Simulation summary

PBEsol on HSE06 geometries predicts that Ag on Si's site next to interstitial H in diamond cubic Si in Fd-3m (charge -1, spin 1/2, about Cs symmetry, nucleus: Si with 4 Si at 2.36 to 2.37 Å, 2.36 Å from the atom with the most spin, mean of 2 alike) (remark: not fully relaxed; the isotropic part lacks core polarization) has a ²⁹Si isotropic hyperfine coupling constant of -13.1 MHz and an anisotropic HF interaction constant b for ²⁹Si (defined by A∥ = a + 2b) of -3.42 MHz.
r2SCAN on HSE06 geometries gives C-site B (B(C)) in 3C-SiC (3C polytype, charge +1, spin 1, about C3v symmetry, nucleus: Si with 3 C at 1.86 to 1.88 Å and 1 B at 2.02 Å, 2.02 Å from the atom with the most spin, mean of 3 alike) (remark: the ground state is unsure; the isotropic part lacks core polarization) a ²⁹Si isotropic hyperfine coupling constant of 0.74 MHz and an anisotropic HF interaction constant b for ²⁹Si (defined by A∥ = a + 2b) of -8.23 MHz.